First-principles data

crystal	symmetry	system	functional	remark	result
hexagonal La3FeInS7(10-10) surface	P6_3	S termination above S and La	DFT (r2SCAN)	-	vertical relaxation of surface sulfur (negative towards the centre of the slab) -0.33 Å
Cu2MgSiTe3S	Cm	Si vacancy, in the growth that favours it most	r2SCAN+rVV10 with HSE06 band edges	further charges may be stable	defect formation energy at the valence band maximum (q = -4) 7.41 eV